Within HSE06@PBE, PbZnTe2 [#186] is found to have a calculated minimum direct band gap of 1.425 eV.